Rb4PbNp3O12 (Im-3m); r²SCAN; electron band mass: 3.10 m₀
UAcLiO5 (C2/c); r²SCAN; electron band mass: 33.00 m₀
NaLiGe4O9 (Pca21); r²SCAN; electron band mass: 0.41 m₀
In2AlSbSe6 (C2/c); r2SCAN+rVV10; electron band mass: 0.46 m₀
CuSr2O2I (R-3m); r²SCAN; electron band mass: 1.10 m₀
sodium tetraiodoindate (P2_1/c); r2SCAN+rVV10; electron band mass: 1.40 m₀
RuC4O4I2 (C2/c); r2SCAN+rVV10; electron band mass: 3.10 m₀
Na5NbS4Cl2 (Amm2); r2SCAN+rVV10; electron band mass: 1.60 m₀
Co3PbCs2F12 (P-1); r2SCAN+U; electron band mass: 12.00 m₀
CaRb2F4 (I4/mmm); r²SCAN; electron band mass: 0.54 m₀
Na4Ac3PuS8 (R-3m); r2SCAN+rVV10; electron band mass: 11.00 m₀
tin(II) oxide (Pmn2_1); r2SCAN+rVV10; electron band mass: 0.36 m₀
C8H10N4Se2 (C2/c); r2SCAN+rVV10; electron band mass: 2.80 m₀
ZrNaCs2OF5 (I4mm); r²SCAN; electron band mass: 10.00 m₀
TaAlCa2O6 (P4mm); r²SCAN; electron band mass: 0.93 m₀
U2NaCsO7 (P4/mmm); r²SCAN; electron band mass: 24.00 m₀